Simulation summary

Formula, Case, Functional, Remark, Result
amorphous InGaZnO_x (In/Ga/Zn molar ratio 1/1/2), "Ga atom (with a share of the trapped electrons; neighbours O at 1.94, 1.98 and 2.00 Å; nearest metal Zn at 2.49 Å; 4.29 Å from the defect) at interstitial H (charge -1; as a hydroxyl; nearest metals Zn at 2.4 Å, Zn at 2.5 Å, Zn at 2.6 Å, Zn at 2.7 Å and In at 2.8 Å)", LAK ΔSCF on r²SCAN geometries, "not checked against measurements; a learned potential made the glass; it may ionize in a larger cell; metals trap two of the electrons, and in HSE06 such forms are almost never as stable as charge +1; without the cell's charged background, about 0.2 eV higher per unit of positive charge", Ga 2p BE shift vs. mean Ga BE of the defect-free film -0.70 eV
argutite (germanium dioxide), lithium on the germanium site (Li_{Ge}), hybrid DFT (HSE06), -, ZPL of the conduction-band-to-defect transition (initial charge state -2) 2.35 eV; Franck–Condon shift for electron capture at charge -2 1.43 eV; mean phonon energy Eph for capture of an electron by the -2 charge state 62 meV; lower bound on the HR factor for electron capture at charge -2 23.2; classical barrier for nonradiative electron capture in the -2 charge state 0.15 eV; emission peak energy for radiative electron capture in charge state -2 0.92 eV
4H-silicon carbide, "arsenic–sulfur defect pair (As_{Si}–S_{C}), 4H polytype, +1 charge state, Si site with 4 C neighbors at 1.89–1.90 Å and C site with 4 Si neighbors at 1.88–1.90 Å", DFT (r2SCAN), -, average Bader charge of 3 C atoms 2.3 Å from the defect center -2.28 e; average Bader charge of 3 Si atoms 2.9 Å from the defect center 2.73 e; average Bader charge of 4 C atoms 3.4 Å from the defect center -2.73 e; average Bader charge of 3 Si atoms 3.6 Å from the defect center 2.73 e; average Bader charge of 3 C atoms 4.1 Å from the defect center -2.73 e
an intermediate of the gas-phase ligand exchange IrCl(CO)3 + SiH2Cl2 → IrH(CO)3 + SiHCl3, "singlet, whose only reacting bonds are the old Ir-Cl and the new Ir-H", r²SCAN-D4//ωB97X-D3(BJ), not checked against measurements, "H_rel (298 K, separated reactants as zero) -59.3 kJ/mol"